First-principles data

HSE06-D3(BJ)//r2SCAN+rVV10 with a ωB97M-V cluster correction run on α-cristobalite SiO2(101) with 4.9 Si-H per nm², etch step (*O)3SiH + HF(g) → (*O)2SiHF + *OH (HF breaking the Si-O back bond), 1.63 nm² cell (remark: r2SCAN+rVV10 missed its lab check on barriers) finished: activation barrier (from the adsorbed state) = 1.20 eV, transition-state energy (relative to the separated reactants) = 0.93 eV, reverse barrier = 0.84 eV